{"compound": "cadmium telluride", "system": "Pb dopant on a Cd site (Pb_Cd), total magnetization (μB): 0 for q = +2, 1 for q = +1", "method": "DD-r2SCAN", "remark": "such values missed their lab check", "vertical emission energy if radiative (electron capture at charge +2) [eV]": 1.39, "vertical photoionization energy (hole release from charge +2) [eV]": 0.41}
{"compound": "P-3m1 hexagonal La2O3 (10-10) film, free-standing, 4 cation layers", "system": "2×1 slab supercell, top and bottom each binding 2 HF per 48 Å² cell, (hkl) in the 3.9 × 3.9 × 6.1 Å setting", "method": "r2SCAN+rVV10", "remark": "not checked against measurements", "surface stress along the cell's 7.86 Å edge (positive if tensile) [N/m]": 1.89, "surface stress perpendicular to the cell's 7.86 Å edge (positive if tensile) [N/m]": -0.36, "magnitude of the shear surface stress along the cell's 7.86 Å edge [N/m]": 0.00}
{"compound": "(111) surface of copper, initially bare, with 18.2 hydrogen atoms added per square nanometer", "system": "recoil ejection of Cu from the surface, outward normal kick, Cu site with 9 Cu-Cu and 3 Cu-H bonds to the surface, 0.85 Å down from the uppermost atom, 0.66 nm² surface cell at 0 K", "method": "DFT (r2SCAN)", "remark": "this method missed its lab check on differences between elements' cohesive energies", "frozen-atom removal energy (to take neutral Cu far away with every atom frozen) [eV]": 5.32}
{"compound": "gallium nitride", "system": "Mg-Ca pair (Mg_Ga–Ca_Ga), charge 0, spin 1, about C1 symmetry, nucleus: N with 2 Ga at 1.93 Å, 1 Mg at 2.09 Å and 1 Ca at 2.23 Å, with the most spin", "method": "hybrid DFT (HSE06)", "isotropic ¹⁴N hyperfine coupling a [MHz]": 12.2, "axial ¹⁴N hyperfine coupling b (A∥ = a + 2b) [MHz]": 18.4, "quadrupole coupling eQVzz/h of ¹⁴N [MHz]": 4.85, "field-gradient asymmetry η": 0.47, "net spin on the atom (in its Voronoi cell) [electrons]": 0.796, "net s spin on the atom (in its PAW sphere) [electrons]": 0.019}
{"compound": "N diffusion along the coincidence interface of Rh(111) with β-Si3N4(0001)", "system": "commensurate 25:3 interface supercell, rotated 30°, Si3N4 strained 2%/2%", "method": "DFT (r2SCAN)", "remark": "this method missed its lab check; an idealized interface", "energy of the substitutional N above the most stable state of N there [eV]": 0.99, "energy of the interstitial N above the most stable state of N there [eV]": 0.00}
{"compound": "gaseous SiH3(NiPr2)", "system": "name: (diisopropylamino)silane (DIPAS)", "method": "binary-encounter-Bethe (BEB) theory on G0W0 levels//ωB97X-D3(BJ)", "remark": "this method missed its lab check", "peak total electron-impact ionization cross section [Å²]": 24.4}
{"compound": "Mg-doped, O-deficient Pca2_1 ZrO2 with Mg on 3.12% of cation sites and O vacancies on 1.56% (charge-compensating) plus 3.12% (uncompensated) of the O sites", "system": "stress-free, one Zr31MgO61 SQS, monodomain, 1 = long axis, 3 = polarization direction with fluorite as the nonpolar reference", "method": "hybrid DFT (HSE06)", "remark": "not checked against measurements", "elastic constant C44 [GPa]": 74, "elastic constant C55 [GPa]": 65, "elastic constant C66 [GPa]": 103}
{"compound": "Si(111) surface with all other sites capped by H", "system": "band of the symmetric Ge-H stretch of GeH3 bonded to Si (2 modes per cell) at the reacting site after the step Ge2H6(g) → GeH3* + GeH3* (at two neighbouring top atoms (bare Si and bare Si)), simulation cell of 1.2 nm²", "method": "DFT (PBEsol)", "remark": "the product may have lower forms", "mean length of the stretching bonds [Å]": 1.537}